Calculated properties

| Crystal | Space group | System | Theory | Remark | Substitution energy E_sub [eV] |
|---|---|---|---|---|---|
| W2SSeTe2 | P3m1 | point defect Cl(Te) (site 1 of 2), site fraction 1/8 | LAK | doubtful: it includes the strain energy of another functional's geometry | 0.12 |
| InAlAsSb | R3m | point defect Ge(As), site fraction 1/7 | optB88-vdW | doubtful: it includes the strain energy of another functional's geometry | 0.66 |
| SnReS4 | P-6m2 | point defect Sb(S) (next to 3 Re), site fraction 1/16 | PBE+D3(BJ) | - | 0.34 |
| GaN | - | point defect C(N), site fraction 1/18 | SevenNet-0+D3(BJ) (machine-learned potential) | - | 3.01 |
| ordered SnS1.5Se0.5 | Ima2 | point defect Bi(Se), site fraction 1/4 | PET-OMat-S (machine-learned potential) | - | 1.41 |
| Sr2TiFeO6 | Fm-3m | Ca substituting for Sr, 1 in 8 | GGA-PBEsol | doubtful | 0.22 |
| K6Si2O7 | P21/c | point defect F(O) (site 3 of 4), site fraction 1/14 | r²SCAN | - | 1.47 |
| TaNbW2S8 | P1 | point defect Mo(W) (site 2 of 2), site fraction 1/4 | LDA | doubtful: it includes the strain energy of another functional's geometry | -0.26 |
| Sn3Se2Te | P-3m1 | point defect As(Te), site fraction 1/4 | PET-OMat-S (machine-learned potential) | - | 0.61 |
| Ge2SbAlTe5 | P3m1 | Bi substituting for Te (next to 6 Ge), 1 in 20 | revTPSS | doubtful: it includes the strain energy of another functional's geometry | 0.98 |
| SnGe2SiO8 | C2/m | Al substituting for Sn, 1 in 4 | GGA-PBEsol | - | -2.47 |
| ordered Zr0.25Hf0.75O2 | P2/m | point defect Cl(O) (site 3 of 4), site fraction 1/16 | r2SCAN+rVV10 | doubtful: it includes the strain energy of another functional's geometry | 4.67 |
| CdI2-type MgBr2 | - | point defect Se(Br), 1-in-18 doping, with -0.5% equibiaxial strain parallel to (0001) | PET-OMat-S+D3(BJ) (machine-learned potential) | - | 2.64 |
| InGaPAs | P3m1 | point defect Cd(In) (next to 3 As and 1 P), site fraction 1/8 | PET-OMat-S (machine-learned potential) | - | 0.53 |
| In3GaBr3 | Pm-3m | Ge substituting for Ga, 1 in 4 | r²SCAN | - | -0.17 |
| PdAu | R-3m | Pt substituting for Au, 1 in 16 | LDA | - | 0.37 |